Q: What does ωB97X-D3(BJ) give for the reactant complex of the gas-phase addition W((CH3)3CN)2(N(CH3)2)2 + SiH2Cl2 → W(SiH2ClNC(CH3)3)((CH3)3CN)(N(CH3)2)2Cl (singlet spin state)?
A: The entropy at 298 K and 1 bar relative to the separated reactants is -209.5 J/(mol K), the N-Si distance (additional bond between the two reactants) is 2.02 Å, the N-Si Mayer bond order (additional bond between the two reactants) is 0.60 and the total Hirshfeld charge on the first reactant's atoms is 0.24 e.